{"compound": "amorphous HfO2 with 6.7 OH per nm²", "system": "reaction O-H* + Hf(NMe2)4 → O-Hf(NMe2)3* + HNMe2 (Hf(NMe2)4 = tetrakis(dimethylamido)hafnium) at a full inhibitor layer of 1-hexyne (bound by BuCCH + OH* → C6H9* + H2O; 5.0 per nm²), 1.19 nm² cell", "method": "rev-vdW-DF2//r²SCAN+rVV10", "remark": "not checked against measurements; from a constrained structure, not a true saddle; one patch of a glass that a learned potential made", "transition-state energy (relative to the separated reactants) [eV]": 5.12, "activation barrier (from the adsorbed state) [eV]": 5.81, "shift of the transition-state energy by the inhibitor (inhibited less uninhibited surface, each at its best site) [eV]": 6.79}
{"compound": "bare Ru(0001)", "system": "RuO4 adsorbed on a full inhibitor layer of octylphosphonic acid (bound by OctPO3H2 → PC8H18O3* + ½ H2; 5.7 per nm²), less one molecule per cell,, 1.57 nm² cell", "method": "transition-state theory on rev-vdW-DF2//r²SCAN+rVV10", "remark": "not checked against measurements; the adsorbed precursor is ionized, so this holds only at about one per cell; the reference layer relaxed to a lower form; with estimated vibrations", "Arrhenius activation energy of molecular desorption (250 °C) [eV]": 1.13, "log10 of the rate constant of molecular desorption in s⁻¹ (150 °C)": 1.9, "log10 of the rate constant of molecular desorption in s⁻¹ (250 °C)": 4.5, "log10 of the rate constant of molecular desorption in s⁻¹ (350 °C)": 6.2}
{"compound": "amorphous SiO2 with 4.1 OH/nm²", "system": "reaction Mo(CO)6 → Mo(CO)5* + CO at a full inhibitor layer of octylphosphonic acid (bound by OctPO3H2 + OH* → PC8H18O3* + H2O; 4.1 per nm²), 1.45 nm² slab cell, gas phase at 10 Pa", "method": "transition-state theory on HSE06-D3(BJ)//r²SCAN+rVV10", "remark": "not checked against measurements; from a constrained structure, not a true saddle; one patch of a glass that a learned potential made; the final products' energy is unknown; the slab has a lower form; with estimated vibrations", "log10 of the net rate per site in s⁻¹, ignoring competing reactions (150 °C)": -71.6, "log10 of the net rate per site in s⁻¹, ignoring competing reactions (250 °C)": -58.0, "log10 of the net rate per site in s⁻¹, ignoring competing reactions (350 °C)": -48.8}
{"compound": "bare Pt(111) surface", "system": "H2 adsorbed on a full inhibitor layer of acetylacetone (enol) (bound by Hacac → C5H7O2* + ½ H2; 2.4 per nm²), 1.67 nm² periodic slab model", "method": "r²SCAN+rVV10", "shortest distance from the molecule's H to the surface's H [Å]": 2.56, "net Bader charge of the adsorbed molecule [e]": 0.00}
{"compound": "O-covered TiN(111) (1 ML O in the sites the next N layer would occupy), 1/3 of the O carrying H", "system": "HfCl4 adsorbed on a full inhibitor layer of 3-hexyne (bound by hexyne + H* → C6H11*; 3.1 per nm²), 1.62 nm² periodic slab model", "method": "transition-state theory on optB88-vdW//r²SCAN+rVV10", "remark": "not checked against measurements; with estimated vibrations", "log10 of the rate constant of molecular desorption in s⁻¹ (150 °C)": 11.1, "log10 of the rate constant of molecular desorption in s⁻¹ (250 °C)": 12.2, "log10 of the rate constant of molecular desorption in s⁻¹ (350 °C)": 12.8}
{"compound": "bare W(110) surface", "system": "inhibitor layer of butanethiol (bound by BuSH → C4H9S* + ½ H2), in-plane cell area 1.48 nm², areal density of 0.7 molecules/nm²", "method": "r²SCAN+rVV10", "fraction of the surface covered by the molecules' van der Waals spheres": 0.20, "diameter of the widest opening [Å]": 8.4, "mean height of the molecules' top atoms above the surface [Å]": 5.4}
{"compound": "bare Cu(111)", "system": "reaction HfCl4 → HfCl3* + Cl* at a full inhibitor layer of pinacolborane (bound by HBpin → BC6H12O2* + ½ H2; 2.7 per nm²), less one molecule per cell,, 1.48 nm² cell", "method": "optB88-vdW//r²SCAN+rVV10", "remark": "not checked against measurements; an unconfirmed saddle; the inhibitors move aside, over an unknown barrier", "transition-state energy (relative to the separated reactants) [eV]": -1.08, "activation barrier (from the adsorbed state) [eV]": 0.23, "shift of the transition-state energy by the inhibitor (inhibited less uninhibited surface, each at its best site) [eV]": -0.38}
{"compound": "Si(100)-(2×1), with one H on each dimer atom", "system": "reaction Si-H* + MoO2Cl2 → Si-MoO2Cl* + HCl (with one of its O inserted into a bond of the surface), 1.18 nm² cell, gas at 10 Pa", "method": "transition-state theory on rev-vdW-DF2//r²SCAN+rVV10", "remark": "not checked against measurements; a lower, reacted state exists; a structure isn't fully relaxed; other bonds change too; with estimated vibrations", "Arrhenius activation energy of desorption of the gaseous product (250 °C) [eV]": 0.38, "log10 of the rate constant of desorption of the gaseous product in s⁻¹ (250 °C)": 10.8}
{"compound": "hexagonal La2O3(0001) surface with a hydroxyl density of 10.0 OH/nm²", "system": "reaction [C6H6N]* + MoO2Cl2 → Cl* + [C6H6N]MoO2Cl at a full inhibitor layer of aniline (bound by aniline + OH* → C6H6N* + H2O; 3.3 per nm²), less one molecule per cell,, 1.20 nm² slab cell, gas phase at 10 Pa", "method": "transition-state theory on rev-vdW-DF2//r²SCAN+rVV10", "remark": "not checked against measurements; from a constrained structure, not a true saddle; the products lie above the transition state; the slab has a lower form; the surface has many forms, and lower ones may exist; with estimated vibrations", "Arrhenius activation energy of the reaction from the adsorbed state (400 °C) [eV]": 0.29, "log10 of the rate constant of the reaction from the adsorbed state in s⁻¹ (400 °C)": 11.0, "log10 of the reaction probability per collision (400 °C)": 0.0}
{"compound": "bare Mo(110) surface", "system": "(tert-butylimido)tris(dimethylamido)tantalum adsorbed on a full inhibitor layer of (dimethylamino)trimethylsilane (bound by SiMe3(NMe2) → SiC5H14N* + ½ H2; 2.0 per nm²), less one molecule per cell,, 1.54 nm² slab cell, gas phase at 10 Pa", "method": "transition-state theory on optB88-vdW//r²SCAN+rVV10", "remark": "not checked against measurements; with estimated vibrations", "log10 of the equilibrium fractional coverage by the intact molecule, ignoring reactions (250 °C)": 0.0}
{"compound": "native oxide of tungsten, modeled as amorphous WO3 with 4.1 OH per nm²", "system": "reaction C6H11* + H2 → C6H12 + H* at a full inhibitor layer of 3-hexyne (bound by hexyne + H* → C6H11*; 2.7 per nm²), 1.46 nm² slab cell, gas phase at 10 Pa", "method": "transition-state theory on HSE06-D3(BJ)//r²SCAN+rVV10", "remark": "r2SCAN+rVV10 missed its lab check on layers' densities and losses; an approximate top, which may be no true saddle; one patch of a glass that a learned potential made; the loss may only thin the layer; with estimated vibrations", "log10 of the net rate per site in s⁻¹, ignoring competing reactions (150 °C)": -28.8, "log10 of the net rate per site in s⁻¹, ignoring competing reactions (250 °C)": -22.6, "log10 of the net rate per site in s⁻¹, ignoring competing reactions (350 °C)": -18.4, "log10 of the net rate per site in s⁻¹, ignoring competing reactions (450 °C)": -15.3}
{"compound": "a-Si3N4 surface bearing 4.3 NH2 groups and 4.3 NH groups per nm²", "system": "bis(ethylcyclopentadienyl)ruthenium adsorbed on a full inhibitor layer of (3-aminopropyl)triethoxysilane (bound by APTES → SiC9H22NO3* + H*; 1.7 per nm²), less one molecule per cell,, 1.16 nm² periodic slab model", "method": "transition-state theory on optB88-vdW//r²SCAN+rVV10", "remark": "not checked against measurements; one patch of a glass that a learned potential made; the slab has a lower form; with estimated vibrations", "Arrhenius activation energy of molecular desorption (250 °C) [eV]": 1.40, "log10 of the rate constant of molecular desorption in s⁻¹ (150 °C)": 1.5, "log10 of the rate constant of molecular desorption in s⁻¹ (250 °C)": 4.8, "log10 of the rate constant of molecular desorption in s⁻¹ (350 °C)": 6.9}